Computed values

Compound & Space group & Theory & Formation energy [eV per atom] \\
\hline
KNaSr$_2$Ru$_6$As$_6$ & P4mm, No. 99 & r2SCAN+rVV10 & -0.6 \\
NaBiS$_2$ (sodium bismuth disulfide) & I4$_1$/amd, No. 141 & r²SCAN & -0.9 \\